Simulation summary

compound, case, method, remark, thermodynamic transition level ε(0/-1) relative to the 4H-SiC valence band maximum [eV]
interstitial H near the interface of nitrided SiO2 on 4H-SiC(11-20), "1.5 Å into the amorphous SiO2 from interface 2, bonded to 1 N at charge +1, bonded to 1 Si at charge -1", r2SCAN, one site in one model; a metastable level in HSE06; the defect moves or rebonds away from this site; the same calculation in HSE06 missed its lab check, 1.21